r²SCAN run on amorphous InGaZnO4 of low density (5.24 g/cm³), O atom (bonded to 2 In and 1 Ga; 2.86 Å from the defect) at an O vacancy holding two H (charge +2; as one H on metal and a hydroxyl; the missing O was bonded to 2 Ga and 1 Zn; nearest metals Ga at 1.9 Å, Ga at 1.9 Å, Zn at 2.6 Å, In at 3.6 Å and Ga at 3.8 Å) (remark: not checked against measurements; a learned potential made the glass; without the cell's charged background, about 0.2 eV higher per unit of positive charge; with the core hole its sign may differ) finished: initial-state O 1s core-level shift (CLS) from the mean O binding energy in the defect-free film = -0.19 eV, change in the atom's initial-state O 1s binding energy on introducing the defect = -0.22 eV
HSE06-D3(BJ)//r2SCAN+rVV10 run on amorphous SiO2 surface with an OH density of 4.1 nm⁻², reaction O-H* + AlCl3 → O-AlCl2* + HCl at a full inhibitor layer of (dimethylamino)trimethylsilane (bound by SiMe3(NMe2) + H* → SiC3H9* + C2H7N; 2.8 per nm²), less one molecule per cell,, A = 1.45 nm² per cell (remark: not checked against measurements; one patch of a glass that a learned potential made; the slab has a lower form) finished: ETS relative to the separated reactants = -0.81 eV, ΔE‡ (from the adsorbed state) = 0.72 eV, ΔETS, inhibited minus uninhibited surface, each at its best site = 0.33 eV, E(adsorbed products) − E(separated reactants) = -1.34 eV, overall reaction energy, separated reactants to separated products = -0.95 eV